DFT results

Formula, Symmetry, System, Method, Remark, Formation energy [eV]
TaAu4, "C2/m, No. 12", "neutral vacancy on the Au sublattice (site 2 of 2), 30-atom cell, Au-rich", r²SCAN+SOC, doubtful: it includes the strain energy of another functional's geometry, 0.62